Simulation summary

compound & symmetry & case & functional & result & lab value \\
\hline
B$_2$N$_2$Se & P1, triclinic & - & r2SCAN & volume 18 A^3/atom & - \\
cubic BaF2 & Fm-3m & (111) surface & r2SCAN & γ$_{surf}$ 0.3 J m⁻² & surface energy = 0.28 J/m² (single crystal, (111) face, low temperature, cleavage) \\